Calculated properties

Q: What does r²SCAN+rVV10 give for a surface Cu atom (bonded to 9 Cu, and to C and Co of the adsorbate; 0.1 Å above the adsorbate-free surface's top heavy atom; one of 6 alike) beside reacted Co2(CO)8 (split into 2 × C4CoO4 (on Cu)) on clean Cu(111) surface (adsorbate coverage of 1.14 per nm²) (remark: other products may be lower)?
A: The lower end of the Cu–Cu bond-length range is 2.50 Å, the longest Cu-Cu bond distance is 2.58 Å, the Cu–C(ads) bond length is 2.11 Å and the Cu–Co(ads) bond length is 2.55 Å.